- amorphous Si3N4 with 4.3 F and 4.3 NH per nm², etch step (*N)2SiF2 + H2O(g) → (*N)SiF2(OH) + *NH (H2O breaking the Si-N back bond; once the site has reacted with 1 HF), at a site where one Si atom starts bonded to F at 1.58, F at 1.58, N at 1.73, N at 1.74 Å, 1.16 nm² cell: rev-vdW-DF2//r2SCAN+rVV10 (remark: not checked against measurements; its edge-sharing tetrahedra may be unusually reactive; one patch of a glass that a learned potential made; one site of one small amorphous model; the surface is metastable, as it has a lower form) reaction energy (from the separated reactants to the product) -0.61 eV
- hydroxylated monoclinic ZrO2(-111) facet bearing 4.5 bridging OH groups per square nanometer, reaction RuCpEt(CO)2 → Ru(C5H5)(CO)2* + Et* (RuCpEt(CO)2 = dicarbonyl(cyclopentadienyl)(ethyl)ruthenium), 1.33 nm² cell: optB88-vdW//r2SCAN+rVV10 (remark: not checked against measurements) reaction energy (from the separated reactants to the adsorbed products) 0.21 eV
- amorphous SiO2 with 4.1 OH/nm², reaction O-[C6H15Si]* + Hf(NMe2)4 → O-Hf(NMe2)3* + [C6H15Si]NMe2 (Hf(NMe2)4 = tetrakis(dimethylamido)hafnium) at a full inhibitor layer of butyl(dimethylamino)dimethylsilane (bound by SiMe2(nBu)(NMe2) + H* → SiC6H15* + C2H7N; 2.1 per nm²), 1.45 nm² cell: rev-vdW-DF2//r2SCAN+rVV10 (remark: not checked against measurements; one patch of a glass that a learned potential made; the separated products may be too high; the slab has a lower form) reaction energy (from the separated reactants to the separated products) 0.36 eV
- SiHCH3(a) → CH3(a) + SiH(a) on the ruthenium (0001) surface: RPBE//rev-vdW-DF2 (remark: not checked against measurements; a bond is so stretched that an adsorbate may be little more than its pieces) reaction energy (each species adsorbed separately) 0.73 eV
- the reaction Al(C2H5)3I* + TaI4* → Al(C2H5)2I* + Ta(C2H5)I4* on Al-terminated Al3Ta(110): rev-vdW-DF2 (remark: this method puts whole depositions too far uphill) reaction energy (each species adsorbed separately) 0.42 eV
- bare WC(0001), ending in W, reaction MoCl5 → MoCl4* + Cl* at a full inhibitor layer of aniline (bound by aniline → C6H6N* + ½ H2; 3.4 per nm²), 0.88 nm² cell: rev-vdW-DF2//r2SCAN+rVV10 (remark: not checked against measurements; other bonds change too) reaction energy (from the separated reactants to the adsorbed products) -3.90 eV
- clean TiN (100) facet, reaction Ru(tmm)(CO)3 → Ru(tmm)(CO)2* + CO* (Ru(tmm)(CO)3 = tricarbonyl(trimethylenemethane)ruthenium) at a full inhibitor layer of 1,2,4-triazole (bound by triazole → C2H2N3* + ½ H2; 5.6 per nm²), less one molecule per cell,, 1.78 nm² cell: rev-vdW-DF2//r2SCAN+rVV10 (remark: not checked against measurements; its electronic state is in doubt) reaction energy (from the separated reactants to the adsorbed products) -0.26 eV
- step NH3* + I* → NH2* + HI* on TaSi2(10-12) with Si termination: optB88-vdW//rev-vdW-DF2 (remark: not checked against measurements; the surface itself rearranges) reaction energy (each species adsorbed separately) 0.93 eV
- CH2CH2CH2C(a) → CHCH2CH2C(a) + H(a) on the Ir(211) facet: RPBE//rev-vdW-DF2 (remark: not checked against measurements) reaction energy (each species adsorbed separately) -0.18 eV
- fluorinated α-Al2O3(0001), with 15.3 bridging F per nm², etch step *AlF3 + *O + HF(g) + HF(g) → *AlF3-F + *O-H + HF(g) (HF splitting its H-F bond over AlF3 and O, with a second HF as the proton's relay), 1.37 nm² cell: r2SCAN+rVV10 (remark: not checked against measurements; a surface atom is also pulled from its site) reaction energy (from the separated reactants to the separated products) 0.27 eV, reaction energy (from the separated reactants to the adsorbed products, before desorption) -0.10 eV, desorption energy of the gaseous product 0.38 eV
- p-OSG (SiCOH) with 2 CH3 per 3 Si (cell composition Si27C18O45H54), reaction Si-O + HCl → Si-Cl + H-O of one molecule with one Si-O bond, lowest found in a search over such bonds: rev-vdW-DF2 on r2SCAN+rVV10 geometries (remark: the same calculation in r2SCAN+rVV10 missed its lab check on reaction energies; the glass is a bond-switching model) reaction energy (from the free gas and the empty glass, negative if favourable) -0.23 eV
- reaction Co(CH3NC(CH3)NCH2)(Me-amd)* → Co(Me-amd)* + CH3NC(CH3)NCH2* on Co(0001), Me-amd: N,N'-dimethylacetamidinate: r2SCAN+rVV10//rev-vdW-DF2 (remark: this method puts whole depositions too far uphill; its magnetic state may differ from rev-vdW-DF2's) reaction energy (each species adsorbed separately) -0.26 eV
- reaction MoO(Cp)* → MoO* + (Cp)* on Mo(321): optB88-vdW//rev-vdW-DF2 (remark: this method puts whole depositions too far uphill) reaction energy (each species adsorbed separately) -0.46 eV
- the reaction Hf(N(CH3)2)3(NH2)* → Hf(N(CH3)2)2(NH2)* + N(CH3)2* on Hf/N-terminated HfN(100): RPBE//rev-vdW-DF2 (remark: this method puts whole depositions too far uphill; the program warned about an electronic state) reaction energy (each species adsorbed separately) 0.56 eV
- CNH2(a) → CNH(a) + H(a) on the Rh(111) facet: rev-vdW-DF2 (remark: not checked against measurements) reaction energy (each species adsorbed separately) 0.38 eV
- amorphous HfO2 with 6.7 OH/nm², reaction Hf(NMe2)4 → HfC8H24N4(H)* (in which the surface's O-H bond parts, with what it took from the surface in brackets; Hf(NMe2)4 = tetrakis(dimethylamido)hafnium) at a full inhibitor layer of hexamethyldisilazane (bound by SiMe3(NHSiMe3) + H* → SiC3H9* + SiC3H11N; 2.5 per nm²), 1.19 nm² cell: HSE06-D3(BJ)//r2SCAN+rVV10 (remark: not checked against measurements; a product has no bond to the surface, and might desorb; one patch of a glass that a learned potential made) reaction energy (from the separated reactants to the adsorbed products) -0.76 eV
- reaction Cu(Me-amd)* → Cu* + Me-amd* on Al-terminated θ-CuAl2(001), Me-amd: N,N'-dimethylacetamidinate: rev-vdW-DF2 (remark: this method puts whole depositions too far uphill; the surface itself rearranges) reaction energy (each species adsorbed separately) -0.30 eV
- Al(CH3)Cl2* → Al(CH3)Cl* + Cl* on Al/Ni-terminated NiAl(110): optB88-vdW//rev-vdW-DF2 (remark: this method puts whole depositions too far uphill) reaction energy (each species adsorbed separately) 0.36 eV
- otherwise clean Si(001)-2×1 with one P atom replacing the atom at the nearest equivalent top site not bonded to the site, reaction GeH3* → GeH2* + H* (decomposition of an adsorbed fragment; the group's H moves to a surface Si atom that is three or more bonds from its site, and its Ge atom bonds to a surface P atom that is two bonds from its site) at the two atoms of one dimer (Si-GeH3 and Si-H), 2.36 nm² cell: RPBE//r2SCAN+rVV10 (remark: not checked against measurements; a bare dimer is flat rather than buckled in some state) reaction energy -0.03 eV, reaction energy (to the product, at the best site found) -0.84 eV
- surface reaction HCl* + O* → OH* + Cl* on the Al/Sc-terminated Al3Sc(111) surface: RPBE//rev-vdW-DF2 (remark: not checked against measurements) reaction energy (each species adsorbed separately) -0.59 eV
- clean InN(0001) with N adatoms, reaction 2 N (adatoms) → N2(g) (desorption of a group V dimer) at two adatoms in neighbouring hollows (bare N and bare N), not counting the cost of moving one adatom there from the 2×2 pattern, 1.30 nm² cell: HSE06-D3(BJ)//r2SCAN+rVV10 (remark: not checked against measurements) reaction energy (to the separated products) -2.77 eV, reaction energy (to the adsorbed products, before desorption) -3.00 eV, desorption energy of the gaseous product 0.23 eV
- organosilica glass (SiCOH) with equimolar CH3 and Si (model composition Si22C22O33H66), reaction Si-O + HBr → Si-Br + H-O of one molecule with one Si-O bond, at one 1.63 Å bond picked as typical, with the attacked Si bonded to 3 O and 1 C, and the leaving O to 2 Si at an angle of 133° to the bond: r2SCAN on r2SCAN+rVV10 geometries (remark: the same calculation in r2SCAN+rVV10 missed its lab check on reaction energies; the glass is a bond-switching model) reaction energy (from the free gas and the empty glass, negative if favourable) 0.76 eV
- CoH(PF2)(PF3)2* → Co(PF2)(PF3)2* + H* on Al/Co-terminated CoAl(110): r2SCAN+rVV10//rev-vdW-DF2 (remark: this method puts whole depositions too far uphill; the program warned about an electronic state; the slab's lower magnetic state isn't used) reaction energy (each species adsorbed separately) -0.17 eV
- otherwise adsorbate-free Ge(001)-(2×1), reaction GeH3* → GeH2* + H* (decomposition of an adsorbed fragment; the group's H moves to a surface Ge atom that is three or more bonds from its site, and its Ge atom bonds to a surface Ge atom that is two bonds from its site) at the two atoms of one dimer (Ge-GeH3 and Sn-H), 2.56 nm² cell: r2SCAN+rVV10 (remark: not checked against measurements) reaction energy (to the product, at the best site found) -0.38 eV